First-principles data

beta-Ti3Au in Pm-3n | HISS | average DOS within approximately ±0.4 eV of the Fermi level 0.626 states/eV per atom
Ti3MoWAl in I4/mmm | BEEF-vdW | average DOS within approximately ±0.4 eV of the Fermi level 1.062 states/eV per atom | energy of mixing ΔE_mix (reference states: Ti3Mo2Al and Ti3W2Al, both in space group P4/mmm) 2.142 meV/atom
LaZn2HgSi in Fmm2 | r2SCAN+SOC | average DOS within approximately ±0.4 eV of the Fermi level 0.272 states/eV per atom | energy of mixing ΔE_mix (reference states: LaZn3Si and LaHg3Si, both in space group I4mm) -29.55 meV/atom
ZnBeAsH in P3m1 | r²SCAN | average DOS within approximately ±0.4 eV of the Fermi level 0.149 states/eV per atom | highest Gamma-point phonon wavenumber of the calculated cell 1621 cm^-1
V5WN6 in P-62m | LDA | average DOS within approximately ±0.4 eV of the Fermi level 0.235 states/eV per atom
Cr3Si-type V3Ni | HSE06 | average DOS within approximately ±0.4 eV of the Fermi level 0.830 states/eV per atom
Hf2ZrPtSe7Te in Pm | LDA | average DOS within approximately ±0.4 eV of the Fermi level 0.187 states/eV per atom
SrAg3Ga2 in P6/mmm | HSE06 | average DOS within approximately ±0.4 eV of the Fermi level 0.369 states/eV per atom
Ti3Mo in Imma | HSE06 | average DOS within approximately ±0.4 eV of the Fermi level 0.739 states/eV per atom
Co2AlSi3 in Pn-3m | PBEsol | average DOS within approximately ±0.4 eV of the Fermi level 0.516 states/eV per atom | Hill shear modulus 69.08 GPa | Hill-averaged Young's modulus 183.1 GPa | highest Gamma-point phonon wavenumber of the calculated cell 396.1 cm^-1 | energy of mixing ΔE_mix (reference states: CoSi2 and CoAl2, both in space group Fm-3m) -19.71 meV/atom | Poisson's ratio (Hill) 0.325
ZrTa3Ge4Te4 in I4mm | SOGGA11 | average DOS within approximately ±0.4 eV of the Fermi level 0.429 states/eV per atom
La5YAu4Li2 in I4mm | r2SCAN+SOC | average DOS within approximately ±0.4 eV of the Fermi level 0.897 states/eV per atom